Relaxed structures from a DFT study of La on Zr's site next to Si on Hf's site in HfZrO4 (Pc); polar orthorhombic phase, Hf and Zr in alternate (001) planes

They can include metastable forms, forms that only their symmetry keeps from distorting, and reference structures, such as a clean host or a free molecule. Many lattices were held, and may come from another functional. Learned potentials proposed many of the starting structures, and made any amorphous part.

A supercell with the defect (15 Hf, 1 La, 64 O, 1 Si and 15 Zr atoms, charge -1), relaxed in r2SCAN:
96
Lattice="10.5309 0 -0.0159 -0.0154 5.0511 10.1562 5.2654 -10.1022 -0.008" pbc="T T T"
Hf 5.439 -8.929 0.009
Hf 13.306 -6.225 -0.018
Hf 10.665 -3.854 0.003
Si 5.285 -3.845 0.045
Hf 2.771 -1.223 0.026
Hf 8.053 -1.141 -0.012
Hf 10.667 -8.885 0.051
Hf 8.09 -6.279 0.074
O 4.282 -4.798 1.021
O 6.227 -3.109 1.19
O 6.817 -0.027 1.219
O 3.999 0.211 1.211
O 12.017 -5.194 1.274
O 9.373 -4.905 1.278
O 1.428 -0.243 1.273
O 9.377 0.199 1.276
O 6.851 -5.496 1.456
O 3.252 -2.267 1.745
O 5.995 -7.992 1.817
O 11.297 -7.868 1.776
O 8.715 -7.318 1.767
O 13.923 -7.139 1.777
O 11.165 -2.882 1.796
O 8.575 -2.18 1.756
Zr 5.192 -6.231 2.508
Zr 7.777 -3.947 2.507
La 5.295 -1.379 2.546
Zr 10.364 -1.181 2.548
Zr 2.512 1.125 2.541
Zr 10.416 -6.25 2.579
Zr 12.952 -3.833 2.581
Zr 7.82 1.266 2.555
O 3.862 -4.865 3.725
O 9.105 -4.88 3.843
O 1.22 -0.186 3.832
O 9.156 0.196 3.823
O 6.486 -5.196 3.876
O 11.721 -5.201 3.851
O 6.628 -0.064 3.93
O 3.837 0.186 3.863
O 7.042 -2.738 4.143
O 12.413 -7.792 4.258
O 9.786 -7.266 4.316
O 15.082 -7.249 4.271
O 12.372 -2.825 4.337
O 9.735 -2.224 4.333
O 7.179 -7.894 4.356
O 4.431 -2.283 4.544
Hf 13.358 -6.197 5.031
Hf 5.412 1.165 5.047
Hf 8.099 -6.25 5.126
Hf 10.665 -3.88 5.117
Hf 2.797 -1.161 5.119
Hf 8.065 -1.15 5.087
Hf 10.702 1.194 5.055
Hf 5.458 -3.873 5.155
O 14.599 -4.872 6.316
O 11.933 -0.173 6.346
O 4.068 0.191 6.335
O 9.315 0.174 6.327
O 6.728 -5.239 6.38
O 11.996 -5.243 6.367
O 9.377 -4.914 6.38
O 6.682 -0.244 6.486
O 5.962 2.184 6.706
O 8.666 2.825 6.723
O 11.219 -2.835 6.844
O 8.586 -2.241 6.814
O 5.973 -2.888 6.912
O 3.315 -2.157 6.934
O 0.689 2.209 6.85
O 3.369 2.854 6.912
Zr 15.617 -6.24 7.597
Zr 7.774 -3.905 7.649
Zr 12.969 -3.828 7.627
Zr 10.322 -1.177 7.6
Zr 2.437 1.199 7.615
Zr 7.683 1.276 7.614
Zr 5.06 -1.149 7.686
Zr 5.242 3.746 7.739
O 3.587 -0.002 8.757
O 6.444 -5.224 8.916
O 11.642 -5.052 8.902
O 9.079 -5.049 8.889
O 14.342 -4.862 8.886
O 11.567 -0.153 8.91
O 8.918 0.162 8.917
O 7.079 2.702 8.899
O 6.138 0.242 9.12
O 7.123 -2.79 9.39
O 12.392 -2.779 9.394
O 9.734 -2.252 9.354
O 1.822 2.208 9.406
O 9.733 2.821 9.376
O 4.532 -2.213 9.461
O 4.513 2.512 9.474

A supercell with the defect (15 Hf, 1 La, 64 O, 1 Si and 15 Zr atoms, charge -1), relaxed in HSE06:
96
Lattice="10.5309 0 -0.0159 -0.0154 5.0511 10.1562 5.2654 -10.1022 -0.008" pbc="T T T"
Hf 5.44 -8.922 0.018
Hf 13.315 -6.229 -0.007
Si 5.288 -3.842 0.049
Hf 10.668 -3.845 0.015
Hf 2.766 -1.226 0.04
Hf 8.059 -1.145 -0.006
Hf 10.675 -8.876 0.068
Hf 8.103 -6.299 0.091
O 4.303 -4.822 1.006
O 6.216 -3.108 1.203
O 6.831 -0.022 1.227
O 4.007 0.206 1.21
O 12.036 -5.181 1.283
O 9.389 -4.915 1.286
O 1.44 -0.234 1.281
O 9.39 0.186 1.279
O 6.866 -5.493 1.461
O 3.267 -2.286 1.735
O 8.587 -2.199 1.74
O 6.014 -7.977 1.803
O 11.316 -7.849 1.767
O 8.736 -7.333 1.765
O 13.947 -7.166 1.759
O 11.177 -2.861 1.784
Zr 5.192 -6.229 2.51
Zr 7.771 -3.949 2.511
Zr 2.511 1.128 2.548
Zr 10.419 -6.249 2.593
Zr 12.941 -3.818 2.602
La 5.292 -1.37 2.552
Zr 10.359 -1.182 2.559
Zr 7.823 1.268 2.567
O 3.833 -4.893 3.709
O 9.085 -4.891 3.845
O 1.209 -0.172 3.831
O 9.145 0.185 3.823
O 6.465 -5.178 3.872
O 11.698 -5.181 3.858
O 6.619 -0.052 3.942
O 3.826 0.18 3.865
O 7.035 -2.724 4.127
O 12.408 -7.774 4.237
O 7.175 -7.884 4.339
O 9.783 -7.272 4.308
O 15.077 -7.262 4.256
O 12.353 -2.805 4.328
O 9.722 -2.23 4.321
O 4.412 -2.305 4.515
Hf 13.357 -6.202 5.04
Hf 8.1 -6.258 5.136
Hf 10.657 -3.87 5.133
Hf 2.8 -1.164 5.127
Hf 8.062 -1.151 5.097
Hf 5.41 1.173 5.06
Hf 10.703 1.2 5.06
Hf 5.461 -3.86 5.163
O 14.619 -4.886 6.311
O 11.945 -0.16 6.35
O 4.082 0.178 6.334
O 9.326 0.162 6.329
O 6.744 -5.228 6.383
O 12.012 -5.225 6.373
O 9.39 -4.927 6.385
O 6.692 -0.231 6.499
O 5.977 2.202 6.699
O 8.673 2.814 6.72
O 11.23 -2.818 6.839
O 8.6 -2.257 6.803
O 0.704 2.227 6.835
O 5.989 -2.869 6.894
O 3.331 -2.174 6.917
O 3.384 2.833 6.897
Zr 15.616 -6.242 7.6
Zr 12.967 -3.822 7.638
Zr 10.318 -1.176 7.608
Zr 2.434 1.203 7.623
Zr 7.677 1.283 7.629
Zr 7.773 -3.905 7.656
Zr 5.058 -1.147 7.689
Zr 5.238 3.746 7.751
O 3.564 -0.028 8.74
O 6.424 -5.211 8.914
O 9.054 -5.076 8.88
O 11.623 -5.037 8.901
O 14.328 -4.875 8.882
O 11.545 -0.135 8.909
O 8.893 0.138 8.915
O 7.074 2.717 8.9
O 6.121 0.258 9.106
O 9.734 -2.268 9.344
O 7.127 -2.789 9.383
O 12.393 -2.767 9.383
O 4.534 -2.223 9.44
O 1.816 2.219 9.391
O 9.725 2.805 9.358
O 4.512 2.501 9.465

A supercell with the defect (15 Hf, 1 La, 64 O, 1 Si and 15 Zr atoms, charge -1), relaxed in PBEsol:
96
Lattice="10.5309 0 -0.0159 -0.0154 5.0511 10.1562 5.2654 -10.1022 -0.008" pbc="T T T"
Hf 5.438 -8.929 0.007
Hf 13.307 -6.224 -0.021
Hf 10.665 -3.854 0
Si 5.283 -3.85 0.04
Hf 2.772 -1.223 0.024
Hf 10.666 -8.886 0.051
Hf 8.089 -6.278 0.071
O 4.279 -4.809 1.035
O 6.224 -3.101 1.2
O 6.812 -0.03 1.226
O 3.996 0.209 1.221
O 12.012 -5.197 1.28
O 9.37 -4.903 1.284
O 1.425 -0.244 1.278
O 9.374 0.2 1.282
O 6.846 -5.489 1.458
O 3.258 -2.274 1.741
O 5.998 -7.988 1.815
O 11.297 -7.868 1.778
O 8.714 -7.317 1.767
O 13.925 -7.144 1.776
O 11.168 -2.88 1.792
O 8.579 -2.184 1.752
Zr 5.19 -6.23 2.509
Zr 7.773 -3.946 2.506
La 5.287 -1.375 2.549
Zr 10.36 -1.181 2.543
Zr 2.509 1.123 2.537
Zr 10.41 -6.247 2.575
Zr 12.948 -3.835 2.583
Zr 7.816 1.263 2.551
O 3.861 -4.865 3.731
O 9.104 -4.879 3.846
O 1.219 -0.189 3.832
O 9.154 0.195 3.824
O 6.488 -5.199 3.879
O 11.719 -5.205 3.854
O 6.627 -0.068 3.926
O 3.835 0.185 3.864
O 7.038 -2.738 4.133
O 12.415 -7.799 4.259
O 9.788 -7.264 4.313
O 15.083 -7.246 4.27
O 12.37 -2.829 4.334
O 9.734 -2.223 4.328
O 7.181 -7.9 4.353
O 4.429 -2.282 4.54
Hf 13.358 -6.198 5.031
Hf 5.413 1.164 5.044
Hf 8.101 -6.251 5.127
Hf 10.663 -3.883 5.117
Hf 2.795 -1.16 5.117
Hf 8.066 -1.15 5.083
Hf 10.703 1.193 5.051
Hf 5.459 -3.874 5.155
O 14.595 -4.869 6.324
O 4.062 0.192 6.341
O 9.311 0.176 6.331
O 6.725 -5.239 6.387
O 11.992 -5.244 6.373
O 9.375 -4.916 6.388
O 11.927 -0.174 6.351
O 6.677 -0.242 6.484
O 5.962 2.182 6.708
O 8.666 2.827 6.728
O 11.22 -2.834 6.845
O 8.588 -2.24 6.816
O 0.69 2.211 6.848
O 5.978 -2.884 6.911
O 3.314 -2.154 6.937
O 3.372 2.852 6.913
Zr 15.615 -6.239 7.596
Zr 7.773 -3.907 7.649
Zr 12.966 -3.831 7.626
Zr 10.319 -1.175 7.598
Zr 2.434 1.197 7.613
Zr 7.682 1.271 7.608
Zr 5.056 -1.147 7.681
Zr 5.242 3.743 7.743
O 3.604 0.019 8.771
O 6.445 -5.226 8.918
O 11.649 -5.059 8.907
O 9.084 -5.043 8.893
O 14.343 -4.86 8.889
O 11.578 -0.159 8.911
O 8.927 0.166 8.917
O 7.071 2.692 8.9
O 6.152 0.228 9.111
O 7.13 -2.8 9.391
O 12.395 -2.786 9.392
O 9.74 -2.243 9.355
O 1.821 2.205 9.4
O 9.733 2.826 9.372
O 4.534 -2.208 9.453
O 4.511 2.527 9.471
Hf 8.034 3.909 10.142

A supercell with the defect (15 Hf, 1 La, 64 O, 1 Si and 15 Zr atoms, charge -1), relaxed in RPBE:
96
Lattice="10.5309 0 -0.0159 -0.0154 5.0511 10.1562 5.2654 -10.1022 -0.008" pbc="T T T"
Hf 5.437 -8.936 0.001
Hf 10.658 -8.887 0.042
Hf 8.069 -6.257 0.046
Si 5.275 -3.858 0.029
Hf 10.666 -3.86 -0.014
Hf 2.778 -1.223 0.015
O 4.256 -4.778 1.051
O 6.224 -3.109 1.189
O 6.795 -0.039 1.222
O 3.989 0.213 1.218
O 11.991 -5.213 1.264
O 9.346 -4.889 1.268
O 1.412 -0.254 1.267
O 9.358 0.211 1.277
O 6.821 -5.499 1.447
O 5.974 -8.005 1.841
O 11.273 -7.886 1.805
O 8.687 -7.302 1.772
O 13.897 -7.121 1.8
O 11.152 -2.902 1.814
O 3.237 -2.252 1.769
O 8.56 -2.17 1.778
Zr 5.182 -6.232 2.505
Zr 7.764 -3.951 2.496
La 5.287 -1.39 2.537
Zr 10.359 -1.182 2.535
Zr 2.507 1.123 2.529
Zr 7.81 1.257 2.545
Zr 10.397 -6.243 2.557
Zr 12.957 -3.852 2.557
O 3.883 -4.834 3.732
O 11.735 -5.229 3.835
O 9.115 -4.863 3.833
O 1.226 -0.208 3.824
O 3.842 0.192 3.85
O 9.161 0.207 3.816
O 6.501 -5.216 3.871
O 6.627 -0.087 3.909
O 7.05 -2.759 4.148
O 12.436 -7.83 4.29
O 9.798 -7.25 4.32
O 15.101 -7.223 4.292
O 12.401 -2.857 4.349
O 9.754 -2.208 4.347
O 7.195 -7.919 4.374
O 4.464 -2.247 4.575
Hf 13.358 -6.195 5.022
Hf 5.412 1.158 5.03
Hf 10.703 1.191 5.048
Hf 8.099 -6.248 5.115
Hf 5.455 -3.881 5.149
Hf 10.673 -3.888 5.102
Hf 2.793 -1.162 5.109
Hf 8.066 -1.155 5.077
O 14.575 -4.854 6.325
O 11.918 -0.184 6.342
O 4.049 0.205 6.339
O 9.3 0.186 6.326
O 6.708 -5.251 6.378
O 11.976 -5.259 6.366
O 9.362 -4.903 6.379
O 6.666 -0.257 6.476
O 5.942 2.17 6.718
O 8.658 2.837 6.738
O 8.574 -2.23 6.833
O 5.962 -2.9 6.937
O 11.21 -2.846 6.858
O 0.677 2.195 6.875
O 3.354 2.872 6.934
O 3.298 -2.136 6.968
Zr 15.612 -6.238 7.593
Zr 7.769 -3.911 7.641
Zr 12.966 -3.835 7.621
Zr 10.321 -1.173 7.589
Zr 2.442 1.193 7.604
Zr 7.68 1.271 7.593
Zr 5.06 -1.149 7.675
Zr 5.237 3.75 7.727
O 3.644 0.061 8.79
O 6.459 -5.244 8.909
O 11.657 -5.073 8.9
O 9.097 -5.02 8.891
O 14.351 -4.847 8.884
O 11.602 -0.175 8.896
O 8.944 0.19 8.903
O 7.084 2.664 8.914
O 6.175 0.204 9.128
O 7.139 -2.813 9.4
O 12.409 -2.804 9.414
O 9.75 -2.217 9.371
O 1.838 2.185 9.42
O 9.752 2.847 9.398
O 4.55 -2.188 9.478
O 4.522 2.539 9.481
Hf 13.295 -1.167 10.123
Hf 8.029 3.906 10.142
